non-crystalline SnO2, one Kr atom, at one cell's bottleneck, in a ring of 6 Sn and 6 O atoms, centred 1.59 Å from the nearest atom of the undisturbed glass, closest contact Kr to O 2.48 Å, at the transition state by r2SCAN+rVV10 (remark: a learned potential made the glass; bonds of the glass change; a lower path may be missing) -> Kr Bader charge 0.01 e, largest atomic displacement u_max (glass atoms only) 1.30 Å, strain energy of the glass network 3.93 eV
4H-SiC, P_Si–As_Si complex, 4H polytype, charge 0, Cs symmetry, local vibrational mode: the highest of 2, mainly a stretch of C-P by HSE06 at r2SCAN's lattice (remark: the structure may be metastable in r2SCAN) -> wave number within the harmonic approximation 1098 cm-1
AlSb:O (F-43m, N_O = 5.4×10²⁰ cm⁻³, 3.12% of Sb sites), periodic array of neutral dopants, undoped r2SCAN+rVV10 lattice, site symmetry 3m, no SOC by LAK on r2SCAN geometries (remark: not checked against measurements) -> VBM shift upon doping, with host-core alignment -0.045 eV, spectral weight PKm(k) of the valence band edge state 73 %, O character of the VBM 0.7 %, minority-minus-majority spin splitting of the valence band maximum (VBM) 0.029 eV, CBM energy of the doped crystal relative to the pristine CBM, after alignment at the host cores 0.020 eV, Bloch character retained by the conduction band edge 79 %
V_O near the GeO2/Ge(110) interface, 0.6 Å inside amorphous GeO2 from interface 1, site with 2 bonds to Ge, EF set at EV of Ge, exchange with O2 molecules by HSE06 (remark: one site in one model; not checked against measurements) -> defect formation energy in charge state +2 3.95 eV, defect formation energy in charge state +1 3.44 eV, defect formation energy in charge state 0 2.60 eV
amorphous Ga-Zn oxide (Ga:Zn = 1:2), Zn atom (bonded to 3 O; to 4 O without the defect; 2.47 Å from the defect) at an O vacancy holding one H (charge +1; as H on metal; the missing O was bonded to 1 Ga and 3 Zn; nearest metals Zn at 1.7 Å, Zn at 2.3 Å, Zn at 2.5 Å, Zn at 2.6 Å and Ga at 3.3 Å) by r²SCAN (remark: not checked against measurements; a learned potential made the glass; includes a lasting rearrangement of the glass; without the cell's charged background, about 0.2 eV higher per unit of positive charge; with the core hole its sign may differ) -> initial-state ΔBE(Zn 1s) vs. the Zn mean in the defect-free film 0.62 eV, Zn 1s BE shift (initial state only, same atom, defective minus pristine) 0.74 eV
hydroxylated monoclinic ZrO2(001) slab with 7.5 bridging OH per square nanometre, etch step *Zr + *OH + HF(g) + NH3(g) → *Zr-F + H2O(g) + NH3(g) (HF turning OH into H2O, with NH3 as the proton's relay), supercell cross-section 1.07 nm² by RPBE//r2SCAN+rVV10 (remark: not checked against measurements; the product is barely a minimum) -> final-state energy relative to the separated reactants (products still adsorbed) -0.71 eV
an extra C atom in amorphous Ru70Ta30, in one cell, at the highest saddle of the easiest endless path, with nearby atoms Ru 1.97, Ru 2.05, Ru 2.08, Ta 2.13, Ru 2.15, Ru 2.36 Å away by r²SCAN (remark: a learned potential made the glass) -> C Bader charge -0.99 e, approximate partial volume of C 6.7 Å3, displacement of the most displaced host atom (Ta) 0.34 Å
sinoite (Si2N2O), P_Si–C_N complex, charge -1, spin 1/2, about C1 symmetry, nucleus: N with 2 Si at 1.68 to 1.70 Å and 1 P at 1.86 Å, 1.86 Å from the atom with the most spin by HSE06 (remark: this charge is never the stable one) -> p-orbital spin population in the atom's PAW sphere 0.112 electrons